Computed values

4H-SiC (P63mc), Au on Si's site, 4H polytype, hexagonal (h) Si site, charge -1, 2 unpaired electrons by r2SCAN => distance from Au to C (the nearest C) 2.12 Å, distance from Au to C (the 2nd to 4th nearest C) 2.14 Å